{"compound": "ordered Hf₀.₂Ti₀.₈Se₂", "space_group": "P3̄m1", "system": "antimony-for-selenium substitution (site 4 of 5), Sb doping level: 10%", "method": "PBE+D3(BJ)", "DOS near EF (about ±0.4 eV) [states/eV per atom]": 0.351}
{"compound": "YB₂C₂", "space_group": "P4/mbm", "system": "strontium-for-yttrium substitution, 1 of 8 replaced", "method": "r²SCAN", "DOS near EF (about ±0.4 eV) [states/eV per atom]": 0.151}
{"compound": "ordered Zr₀.₂Ti₀.₈N", "space_group": "Immm", "system": "oxygen-for-nitrogen substitution (site 1 of 3), O doping level: 20%", "method": "SCAN", "DOS near EF (about ±0.4 eV) [states/eV per atom]": 0.476}
{"compound": "Si3CGe2", "space_group": "I-4m2", "system": "neutral Si vacancy (next to 2 Ge and 2 Si), 30-atom cell", "method": "GFN1-xTB (tight binding)", "DOS near EF (about ±0.4 eV) [states/eV per atom]": 0.184}
{"compound": "GaAl₁₁", "space_group": "Amm2", "method": "DFT-LDA", "DOS near EF (about ±0.4 eV) [states/eV per atom]": 0.383}
{"compound": "Hf₂WTi₂C₅", "space_group": "R3m", "system": "boron-for-carbon substitution (site 1 of 5), B doping level: 6.67%", "method": "GGA-PBEsol", "DOS near EF (about ±0.4 eV) [states/eV per atom]": 0.250}
{"compound": "transjordanite (dinickel phosphide)", "system": "neutral vacant nickel site (4-fold site), 27-atom host supercell", "method": "GGA-PBE", "DOS near EF (about ±0.4 eV) [states/eV per atom]": 0.542}
{"compound": "HfTi4S5Se5", "space_group": "P3m1", "system": "As substituting for S (site 3 of 5), 6.67% As", "method": "r2SCAN+D3(BJ)", "DOS near EF (about ±0.4 eV) [states/eV per atom]": 0.241}
{"compound": "W₃TaMo₂B₂P₂", "space_group": "Pm", "method": "TPSS", "DOS near EF (about ±0.4 eV) [states/eV per atom]": 0.520}
{"compound": "TaVN2", "space_group": "P-6m2", "system": "neutral Ta vacancy, 36-atom cell", "method": "GGA-PBEsol", "remark": "doubtful: the average over energy may be far from the value at the Fermi level itself, and can even change the other way", "DOS near EF (about ±0.4 eV) [states/eV per atom]": 0.265}
{"compound": "ZrNbO₄", "space_group": "P4̄m2", "system": "neutral vacant oxygen site (4-fold site), 24-atom host supercell", "method": "r²SCAN", "remark": "doubtful", "DOS near EF (about ±0.4 eV) [states/eV per atom]": 0.311}
{"compound": "CrHf2CN2", "space_group": "P3m1", "method": "GGA-PBEsol", "DOS near EF (about ±0.4 eV) [states/eV per atom]": 0.247, "spin polarisation of the electronic states near the Fermi level [%]": -8.93, "max. atomic spin moment ms [Bohr magnetons]": 1.779}